We ran DFT-r2SCAN on monoclinic sodium titanium vanadium selenide (Na₃Ti₂VSe₆) [C2/m, No. 12] and found that its electron effective mass m* is 1.80 mₑ.